{"formula": "Ca₂Ag₄Al₅", "sg": "Fmmm", "case": "neutral Ca vacancy, 33-atom cell, from the pure elements", "xc": "r2SCAN+D3(BJ)-ATM", "ΔEf [eV]": 3.02}
{"formula": "Pb₄SSe₃", "sg": "Imm2", "case": "neutral Se vacancy (site 1 of 2), 32-atom cell, from the pure elements", "xc": "SevenNet-l3i5 (machine-learned potential)", "ΔEf [eV]": 1.91}